Compound; Symmetry; System; Theory; Remark; Result
MnAlPb; Pnma; -; SCAN; doubtful: it includes the strain energy of another functional's geometry; energy of formation 0.14 eV per atom
HfWO4; I4_1md; -; DFT (PBEsol); -; "elastic constant C33 372.3 GPa; elastic constant C44 90.24 GPa; Poisson's ratio (Hill average) 0.341; longitudinal speed of sound in a polycrystal 6.109 km/s; transverse speed of sound in a polycrystal 2.998 km/s; elastic Debye temperature 440.7 K"
Sr2CN2F2; P-3m1; uniaxial strain ε = -0.5% along [1-100]; DFT (PBEsol); without LO-TO splitting; top optical phonon 2101 cm⁻¹
LaAuCu4; F-43m; -; PET-OMat-S (machine-learned potential); without LO-TO splitting; top optical phonon 234 cm⁻¹
La2YScO6; P1; -; HSE06 hybrid DFT; -; calculated smallest direct gap 5.839 eV
CoAu2In2; P3m1; -; PET-OMat-S (machine-learned potential); -; lowest optical phonon at the zone centre (negative if imaginary) 64.10 cm⁻¹
TaWSi2; Amm2; -; HSE06 hybrid DFT; -; "density of states within about 0.2 eV of the Fermi level 0.381 states/eV per atom; mean Fermi velocity 4.676 10⁵ m/s; shear modulus (Hill average) 98.23 GPa; Young's modulus (Hill average) 257.2 GPa; Poisson's ratio (Hill average) 0.309; longitudinal speed of sound in a polycrystal 5.457 km/s"
TiO; P-62m; -; HSE12; -; lowest optical phonon at the zone centre (negative if imaginary) 262.9 cm⁻¹